a collision-limit estimate on r2SCAN-D4//PBE0-D3(BJ) run on gas-phase reaction ScCl2(OH) → ScCl2 + OH (remark: not checked against measurements) finished: log10 of an upper bound on the high-pressure rate constant in s⁻¹ (200 °C) = -40.8, log10 of an upper bound on the high-pressure rate constant in s⁻¹ (300 °C) = -30.7, log10 of an upper bound on the high-pressure rate constant in s⁻¹ (400 °C) = -23.6
a collision-limit estimate on r2SCAN-D4//PBE0-D3(BJ) run on gas-phase reaction ZrCl3(NHEt) → ZrCl3 + NHEt (remark: not checked against measurements) finished: log10 of an upper bound on the high-pressure rate constant in s⁻¹ (200 °C) = -23.3, log10 of an upper bound on the high-pressure rate constant in s⁻¹ (300 °C) = -15.9, log10 of an upper bound on the high-pressure rate constant in s⁻¹ (400 °C) = -10.8
a collision-limit estimate on PBE0-D3(BJ) run on gas-phase reaction SiCl3(OSiMe3) → SiCl3 + OSiMe3 (remark: not checked against measurements) finished: log10 of an upper bound on the high-pressure rate constant in s⁻¹ (200 °C) = -40.4, log10 of an upper bound on the high-pressure rate constant in s⁻¹ (300 °C) = -29.9, log10 of an upper bound on the high-pressure rate constant in s⁻¹ (400 °C) = -22.5
a collision-limit estimate on r2SCAN-D4//PBE0-D3(BJ) run on the gas-phase reaction Fe(C6H6)(cod) → Fe(C6H6) + cod, cod: 1,5-cyclooctadiene (remark: not checked against measurements; the functionals disagree widely) finished: log10 of an upper bound on the high-pressure rate constant in s⁻¹ (200 °C) = -8.3, log10 of an upper bound on the high-pressure rate constant in s⁻¹ (300 °C) = -3.2, log10 of an upper bound on the high-pressure rate constant in s⁻¹ (400 °C) = 0.3
a collision-limit estimate on PBE0-D3(BJ) run on gas-phase reaction GaH(NMe2)2 → GaH(NMe2) + NMe2 (remark: not checked against measurements) finished: log10 of an upper bound on the high-pressure rate constant in s⁻¹ (200 °C) = -13.1, log10 of an upper bound on the high-pressure rate constant in s⁻¹ (300 °C) = -7.4, log10 of an upper bound on the high-pressure rate constant in s⁻¹ (400 °C) = -3.3
a collision-limit estimate on PBE0-D3(BJ) run on gas-phase reaction VO(OiPr)3 → VO(OiPr)2 + OiPr (remark: not checked against measurements) finished: log10 of an upper bound on the high-pressure rate constant in s⁻¹ (200 °C) = -16.0, log10 of an upper bound on the high-pressure rate constant in s⁻¹ (300 °C) = -9.3, log10 of an upper bound on the high-pressure rate constant in s⁻¹ (400 °C) = -4.6
a collision-limit estimate on ωB97M(2)//PBE0-D3(BJ) run on gas-phase reaction SnMe3(CF3) → SnMe2(CF3) + Me (remark: not checked against measurements) finished: log10 of an upper bound on the high-pressure rate constant in s⁻¹ (200 °C) = -14.4, log10 of an upper bound on the high-pressure rate constant in s⁻¹ (300 °C) = -8.6, log10 of an upper bound on the high-pressure rate constant in s⁻¹ (400 °C) = -4.6
a collision-limit estimate on r2SCAN-D4//PBE0-D3(BJ) run on gas-phase reaction PCl2(NEtMe) → PCl2 + NEtMe (remark: not checked against measurements) finished: log10 of an upper bound on the high-pressure rate constant in s⁻¹ (200 °C) = -10.2, log10 of an upper bound on the high-pressure rate constant in s⁻¹ (300 °C) = -5.0, log10 of an upper bound on the high-pressure rate constant in s⁻¹ (400 °C) = -1.3
a collision-limit estimate on ωB97M(2)//PBE0-D3(BJ) run on the gas-phase reaction TaF4(NEt2) → TaF3(NEt2) + F (remark: not checked against measurements) finished: log10 of an upper bound on the high-pressure rate constant in s⁻¹ (200 °C) = -46.7, log10 of an upper bound on the high-pressure rate constant in s⁻¹ (300 °C) = -35.5, log10 of an upper bound on the high-pressure rate constant in s⁻¹ (400 °C) = -27.6
a collision-limit estimate on ωB97M(2)//PBE0-D3(BJ) run on gas-phase reaction Si(NMe2)3(OH) → Si(NMe2)2(OH) + NMe2 (remark: not checked against measurements) finished: log10 of an upper bound on the high-pressure rate constant in s⁻¹ (200 °C) = -26.2, log10 of an upper bound on the high-pressure rate constant in s⁻¹ (300 °C) = -18.1, log10 of an upper bound on the high-pressure rate constant in s⁻¹ (400 °C) = -12.4
a collision-limit estimate on r2SCAN-D4//PBE0-D3(BJ) run on the gas-phase reaction NbF5(NCMe) → NbF5 + MeCN, NCMe: acetonitrile (remark: not checked against measurements) finished: log10 of an upper bound on the high-pressure rate constant in s⁻¹ (200 °C) = 8.9, log10 of an upper bound on the high-pressure rate constant in s⁻¹ (300 °C) = 10.4, log10 of an upper bound on the high-pressure rate constant in s⁻¹ (400 °C) = 11.4
a collision-limit estimate on ωB97M(2)//PBE0-D3(BJ) run on gas-phase reaction SiH2(SMe2) → SiH2 + Me2S (remark: not checked against measurements) finished: log10 of an upper bound on the high-pressure rate constant in s⁻¹ (200 °C) = 5.0, log10 of an upper bound on the high-pressure rate constant in s⁻¹ (300 °C) = 7.1, log10 of an upper bound on the high-pressure rate constant in s⁻¹ (400 °C) = 8.5
a collision-limit estimate on ωB97M-V//PBE0-D3(BJ) run on the gas-phase reaction Ni(triaz)2 → Ni(triaz) + triaz, triaz: 1,3-diisopropyltriazenido (remark: not checked against measurements; a ground state's spin is unsure) finished: log10 of an upper bound on the high-pressure rate constant in s⁻¹ (200 °C) = -14.5, log10 of an upper bound on the high-pressure rate constant in s⁻¹ (300 °C) = -8.1, log10 of an upper bound on the high-pressure rate constant in s⁻¹ (400 °C) = -3.6
a collision-limit estimate on ωB97M(2)//PBE0-D3(BJ) run on gas-phase reaction Pd(iPr-amd)2 → Pd(iPr-amd) + iPr-amd, iPr-amd: N,N'-diisopropylacetamidinato (remark: not checked against measurements) finished: log10 of an upper bound on the high-pressure rate constant in s⁻¹ (200 °C) = -15.2, log10 of an upper bound on the high-pressure rate constant in s⁻¹ (300 °C) = -8.6, log10 of an upper bound on the high-pressure rate constant in s⁻¹ (400 °C) = -4.0
a collision-limit estimate on PBE0-D3(BJ) run on gas-phase reaction Cu(NMe2) → Cu + NMe2 (remark: not checked against measurements) finished: log10 of an upper bound on the high-pressure rate constant in s⁻¹ (200 °C) = -2.0, log10 of an upper bound on the high-pressure rate constant in s⁻¹ (300 °C) = 1.2, log10 of an upper bound on the high-pressure rate constant in s⁻¹ (400 °C) = 3.4
a collision-limit estimate on PBE0-D3(BJ) run on gas-phase reaction P(nPr)Cl2 → PCl2 + nPr (remark: not checked against measurements) finished: log10 of an upper bound on the high-pressure rate constant in s⁻¹ (200 °C) = -10.7, log10 of an upper bound on the high-pressure rate constant in s⁻¹ (300 °C) = -5.4, log10 of an upper bound on the high-pressure rate constant in s⁻¹ (400 °C) = -1.6